DFT results

Crystal & Symmetry & Functional & Result \\
\hline
Ti$_{3}$N$_{2}$ & R$\bar{3}$c, no. 167 & r2SCAN & elastic constant C$_{11}$ 427 GPa; elastic constant C$_{12}$ 157 GPa; elastic constant C$_{13}$ 137 GPa; elastic constant C$_{33}$ 451 GPa; elastic constant C$_{44}$ 146 GPa; elastic constant C$_{14}$ -2.6 GPa \\
HfZr$_{4}$N$_{5}$ & I4/m, no. 87 & r2SCAN & modulus of rigidity (G) 157 GPa; modulus of elasticity in tension 393 GPa; Poisson's ratio 0.25; crystallographic density D$_{x}$ 8.51 g/cm³; bulk modulus −V(∂P/∂V) 267 GPa; universal elastic anisotropy index 0.39 \\
LiCaAlSi$_{2}$ & I$\bar{4}$m2, no. 119 & r2SCAN & Ca 3d PDOS at E$_{F}$ (states/eV/Ca atom) 0.24; Al 3p PDOS at E$_{F}$ (states/eV/Al atom) 0.19; Si 3p PDOS at E$_{F}$ (states/eV/Si atom) 0.18 \\
Cu$_{3}$Ni$_{2}$RhO$_{6}$ & C2/m, no. 12 & r²SCAN+U & nickel site moment 1.54 Bohr magnetons; rhodium site moment -0.48 Bohr magnetons \\
BaGa$_{2}$Al$_{4}$ & Cmmm, no. 65 & r2SCAN & volume-normalized absorption cross section of a small nanosphere in water (400–700 nm) 8.6 μm²/μm³; volume-normalized absorption cross section of a small nanosphere in water (700–1350 nm) 3.3 μm²/μm³ \\
Ba$_{2}$AuSb$_{3}$ & Fmmm, no. 69 & r²SCAN+rVV10 & minimum gold–antimony bond distance d$_{min}$ 2.66 Å; minimum barium–antimony bond distance d$_{min}$ 3.50 Å \\
Ca$_{6}$Ge$_{2}$O & P2$_{1}$/c, no. 14 & HSE06 & calculated smallest direct gap 1.16 eV; calculated E$_{gap}$ with SO coupling 0.84 eV \\
PdRhO3 & Cmmm & r2SCAN & reflectivity (450 nm) 37 %; reflectivity (550 nm) 37 %; reflectivity (633 nm) 35 %; reflectivity (650 nm) 34 % \\
Fe$_{2}$ScO$_{2}$(BO$_{3}$) & Pbam, no. 55 & r²SCAN+U & electron effective mass along the b axis 2.3 m_0; electron effective mass along [001] 2.6 m_0; effective mass of electrons along the crystallographic a axis 3.2 m_0 \\
TiPt$_{12}$Ga$_{3}$ & P4/mmm, no. 123 & r2SCAN & plasma frequency ω$_{p}$ 3.43 eV; RMS Fermi velocity 3.33 ×10⁵ m/s; bulk resistivity × electron mean free path 14.9 ×10⁻¹⁶ Ω m²; lowest plasma frequency ω$_{p}$ 3.28 eV; maximum plasma frequency 3.51 eV; resistivity scaling figure of merit ρλ for the best axis 13.9 ×10⁻¹⁶ Ω m² \\
AgCuZnF$_{6}$ & P$\bar{3}$1c, no. 163 & r²SCAN shifted to the HSE06 gap & static index of refraction (electronic only) 2.58; ε$_{∞}$ 6.65; RI at 589 nm 0.00; birefringence Δn at long wavelengths 0.066; birefringence Δn at 589 nm 0.000; direct absorption onset at α = 1 μm⁻¹ 1.22 eV \\
Pt$_{2}$TaAl & P4/mmm, no. 123 & r2SCAN & magnitude of the Al quadrupole coupling constant 0.344 MHz; position of the highest-frequency peak in the aluminum NQR spectrum 0.103 MHz \\